## BiAsS3 (space group Pnma), (010) surface, 3.8 Å film
DFT-LDA results
electron affinity: 3.6 eV

## La₃NOS₂(100) (space group C2/m, No. 12), 7.8 Å film
HSE06 hybrid DFT results
electron affinity: 2.4 eV

## Ga₄AlN₂P₃(112̄0) (space group R3m, No. 160), 7.2 Å film
r2SCAN meta-GGA results
electron affinity: 4.2 eV

## InAl4N2P3 (space group R3m), (11-20) surface, 7.3 Å film
SG4 results
electron affinity: 4.1 eV

## Y₄AlCl₅(010) (space group C2/m, No. 12), 3.7 Å film
r2SCAN+D3(BJ)-ATM results
electron affinity: 2.8 eV

## AlHfNbO₆(100) (space group P4₂nm, No. 102), 7.0 Å film
HISS+SOC results
electron affinity: 4.4 eV

## Sb2STe2, sheet
PBEsol+D3(BJ) results
remark: doubtful
electron affinity: 4.5 eV

## Ba3WO6 (space group C2/m), (010) surface, 9.1 Å film
r2SCAN meta-GGA results
electron affinity: 2.5 eV

## MgS₂(112̄0) (space group R3̄m, No. 166), 7.9 Å film
HSE06@PBE results
electron affinity: 3.6 eV

## ceria (CeO₂) (space group Fm3̄m, No. 225), (110) face, 9.5 Å film
r2SCAN+D4 results
electron affinity: 3.2 eV
experiment: CeO2 (Fm-3m): electron affinity 4 eV (from conduction band minimum versus vacuum)

## Cs₂CaClI₃(010) (space group Immm, No. 71), 15.1 Å film
SG4 results
electron affinity: 1.6 eV

## BaSrCdAs₂(010) (space group Cmc2₁, No. 36), 8.7 Å film
PBEsol+D3(BJ) results
electron affinity: 1.4 eV